Computed values

Task: estimate the PET-OMAD-S (machine-learned potential) result for MgAg2In (space group Fm-3m).
Answer: isotropic shear modulus μ (Hill approximation) 16.08 GPa, E_VRH 45.03 GPa, c11 77.52 GPa, c12 74.56 GPa, c44 46.70 GPa and VRH Poisson's ratio 0.401

Q: What does PBEsol give for CrPb2 (space group P6_222)?
A: The atomic volume is 24.5 Å³/atom.